First-principles data

| compound | symmetry | method | remark | ΔH_f [eV per atom] |
|---|---|---|---|---|
| CsAgO2 | Pmmm | N12 | - | -0.48 |
| L1₁-ordered PtCu | - | r2SCAN | - | -0.18 |
| Rh3Pt3Au2Zn4 | I4/mmm | PBEsol | - | -0.27 |
| MgLi2SnSe3Te | Cm | PET-OMat-S (machine-learned potential) | - | -0.88 |
| Y6LuScO2 | Fm-3m | HSE06 | - | -1.09 |
| FeZn5 | R32 | SevenNet-l3i5 (machine-learned potential) | not the ground state | -0.01 |
| Ti2SiSb3 | P-4m2 | HSE06 | doubtful: it includes the strain energy of another functional's geometry | -0.42 |
| Mg3Zr | P-6m2 | PBEsol | - | 0.02 |